First-principles data

Task: estimate the r²SCAN+rVV10 result for the (110) surface of Al4SnBi2Te (I-42m).
Answer: surface energy 0.63 J/m²

Task: estimate the DFT-r2SCAN result for a (010)-oriented BiNbO4 surface (Cmc2_1).
Answer: surface energy 0.69 J/m²

Q: What does DFT-r2SCAN give for CuNaTe (P6_3/mmc)?
A: The bulk modulus is 36 GPa.

Task: estimate the r²SCAN+rVV10, against HSE06's band edges result for arsenic-site tin in As2Ge2Se5 (P-3m1).
Answer: depth of the donor charge transition level from the CBM 0.47 eV, acceptor charge transition level referenced to the VBM 0.27 eV and deepest defect level measured from the nearest band edge 0.27 eV

Task: estimate the r²SCAN+rVV10 result for SrMg6Al2 (P4/mmm).
Answer: net magnetization 0.00 μB per atom

Task: estimate the DFT-r2SCAN result for Cu2SnTeS2 (Cmc21).
Answer: G 26 GPa and E 69 GPa

Q: What does HSE06, as a correction to r²SCAN+U give for a (001)-oriented La2NiO4 surface (Cmce) (remark: about 2.0 eV less on a face of like energy)?
A: The electron affinity χ calculated with HSE06 is 2.16 eV and the ionization energy I from DFT-HSE06 is 5.58 eV.

Q: What does DFT-r2SCAN give for Hf4LiN5 (I4/m)?
A: The cell volume per atom is 11.2 Å^3/atom.